r²SCAN predicts that ZrTi2O [Cmmm] has a shear modulus of 98 GPa and a Young's modulus of 242 GPa.
r²SCAN predicts that Pr4ZnSi3 [Pmm2] has an energy of formation of -0.69 eV per atom.